DFT-r2SCAN run on Sr₃Ni₄Sb₄ (No. 217) finished: Sr 4d projected DOS at the Fermi level (states/eV per Sr atom) = 0.19, Ni 3d projected DOS at the Fermi level (states/eV per Ni atom) = 0.82, Sb 5s projected DOS at the Fermi level (states/eV per Sb atom) = 0.052, Sb 5p projected DOS at the Fermi level (states/eV per Sb atom) = 0.50
r²SCAN+U run on EuCr(PO4)2 (C2/c) finished: Eu 5d projected DOS at the Fermi level (states/eV per Eu atom) = 0.025, Eu 4f projected DOS at the Fermi level (states/eV per Eu atom) = 3.72, Cr 3d projected DOS at the Fermi level (states/eV per Cr atom) = 0.52, P 3p projected DOS at the Fermi level (states/eV per P atom) = 0.006, O 2p projected DOS at the Fermi level (states/eV per O atom) = 0.11